{"compound": "substrate-free Hf0.5Zr0.5O2 film with a thickness of 4 cation layers, cut parallel to the (100) plane of the polar Pca21 crystal", "system": "c-axis polarization, plane-by-plane Hf/Zr alternation, top and bottom each with 2 × (2 F in place of one O) per 26 Å² cell", "method": "HSE06 on r2SCAN+rVV10 geometries", "remark": "this method missed its lab check; the k-mesh can miss a band edge", "E_vac − E_VBM(bulk) at the positive polar surface [eV]": 10.26, "IP (bulk VBM, P⁻ surface) [eV]": 10.32}
{"compound": "unsupported (110) nanosheet comprising 6 cationic layers of m-HfO2 (P21/c)", "system": "clean slab", "method": "r2SCAN+rVV10", "remark": "the same calculation in HSE06 missed its lab check; the k-mesh can miss a band edge", "IP (bulk VBM, average of both sides) [eV]": 6.17}